{"compound": "Σ5 (310)[001] symmetric tilt CSL boundary in L1₂ Al3Sc with Al substituted by Sc", "system": "segregation site: Al, 1.9 Å from the GB plane, GB area per antisite atom 1.06 nm²", "method": "r2SCAN", "remark": "not checked against measurements", "E_seg relative to a substitutional site in bulk Al3Sc (negative if bound) [eV]": -0.55}
{"compound": "Cl substituting for Al at the coincidence interface of Al3Sc(111) with two sheets of graphene", "system": "substituting on the most compressed Al site, one solute atom per 0.87 nm², matched at 3:16 surface cells, rotated by 30°, graphene strained by 1.8% and 1.8%", "method": "r2SCAN+rVV10", "remark": "not checked against measurements; an idealized interface, with no sites tried inside the graphene", "E_seg relative to a substitutional site in bulk Al3Sc (negative if bound) [eV]": -0.87}